Computed values

With r2SCAN+rVV10, we obtain for KNaPo [Pnma, #62] a hole mass (along a) of 0.63 m_e, a hole mass (along c) of 1.9 m_e and a hole mass (along b) of 3.0 m_e.
Calculations on C24H36N2O4S2 [P-1, #2] with r2SCAN+rVV10 yield a hole mass (at 2° from a) of 10 m_e.